ordered In0.75Al0.25As (P-43m, #215), Cu_{In} center, ordered phase of the alloy by r2SCAN+rVV10 with HSE06 band edges (remark: spin-orbit coupling matters here, and is left out; less sure for a partly filled d or f shell; this method missed its lab check) → ε(−1/−2) − Ev 0.72 eV, Ec − ε(−1/−2) 0.31 eV
Rh vacancy on the Al/Rh-terminated (110) surface of CsCl-type RhAl, ideal bulk-truncated surface by RPBE (remark: the same calculation in r2SCAN missed its lab check on pure metals' adatoms) → Em (∥ [001]) 1.93 eV, activation energy Q for [001] diffusion, formation plus migration, at exact stoichiometry and 300 °C 2.86 eV, migration barrier across [001] 2.49 eV, diffusion activation energy Q = E_f + Em across [001], stoichiometric crystal at 300 °C 3.42 eV
CCHCHCHC/Ru(10-15) by rev-vdW-DF2 → shortest interfacial C–Ru bond, adsorbate C to surface Ru 2.02 angstrom, longest C–C bond in the adsorbed species 1.45 angstrom, longest intra-adsorbate C-H bond length 1.10 angstrom
amorphous SiO2 with 4.1 OH per 100 Å² of surface, reaction O-H* + Hf(OtBu)4 → O-Hf(OtBu)3* + tBuOH (Hf(OtBu)4 = tetrakis(tert-butoxo)hafnium) at a full inhibitor layer of (dimethylamino)trimethylsilane (bound by SiMe3(NMe2) + H* → SiC3H9* + C2H7N; 2.8 per nm²), A = 1.45 nm², P = 10 Pa by transition-state theory on ωB97M-V//r2SCAN+rVV10 (remark: not checked against measurements; from a constrained structure, not a true saddle; one patch of a glass that a learned potential made; the slab has a lower form; with estimated vibrations) → Arrhenius Ea of the reaction from the adsorbed state at 250 °C 1.82 eV, lg(k/s⁻¹) for the reaction starting from the adsorbed state, 250 °C -8.8, log10 of the reactive sticking probability at 250 °C -21.7